With HSE06, we obtain for CaGeTeSe (#10) (remark: doubtful: it includes the strain energy of another functional's geometry) an energy of mixing from CaGeTe2 and CaGeSe2 in the R-3m structure of 43.84 meV/atom.